When SnGe5N8 (Pm) is calculated with revPBE (remark: doubtful: it includes the strain energy of another functional's geometry), the E_mix (ref. Sn3N4 and Ge3N4, both P63/m) is 33.65 meV/atom.
When Sn5GeN8 (Pm) is calculated with DFT-LDA (remark: doubtful: it includes the strain energy of another functional's geometry), the E_mix (ref. Sn3N4 and Ge3N4, both P63/m) is 30.93 meV/atom.